Calculated properties

Ge2STe3 (space group Cm), +1.6% biaxial strain in the (001) plane, other dimensions held | HSE06+D3(BJ) (remark: doubtful: a control may not isolate what it is meant to, or may not be quite as described) | calculated Eg^dir 0.793 eV | energy relative to the unstrained structure 3.234 meV per atom | mean in-plane stress σ∥ (positive = tensile) 0.957 GPa
InPS3Se (space group P1), +3% uniaxial strain along [001] | PBEsol+D3 | calculated Eg^dir 2.147 eV
TiZrBa2N4 (space group P4mm, tetragonal) | WC | calculated Eg^dir 0.806 eV
Al3AsSb2 (space group Imm2), at 4.5 GPa | hybrid DFT (HSE06) | calculated Eg^dir 1.647 eV
ordered W0.5Mo0.5O3 (space group R3m, rhombohedral) | MS2 | calculated Eg^dir 2.416 eV
Sc2C3N6 (space group R-3c, rhombohedral) | hybrid DFT (HSE06) | calculated Eg^dir 4.746 eV
WNb2O8 (space group Cm, monoclinic) | r²SCAN0 | calculated Eg^dir 4.629 eV
wurtzite CdS (space group P63mc), +1.5% biaxial strain in the (11-20) plane, other dimensions held | HLE17 | calculated Eg^dir 2.101 eV; vs expt.: unstrained CdS (greenockite, P63mc): band gap 2.4 eV
RbNaSeO4 (space group I-4, tetragonal) | hybrid DFT (HSE06) | calculated Eg^dir 5.782 eV
2H-CuYO2, (0001) biaxial strain, ε = -0.5% | hybrid DFT (HSE06) | calculated Eg^dir 4.069 eV
Al2Se2Te (space group I4_1md, tetragonal), -1.5% [100] uniaxial strain | hybrid DFT (HSE06) | calculated Eg^dir 3.409 eV
ordered HgSe0.5Te0.5 (space group P3m1, trigonal) | HISS+SOC (remark: doubtful: the k-mesh, or the interpolation on it, may be too coarse) | calculated Eg^dir 0.321 eV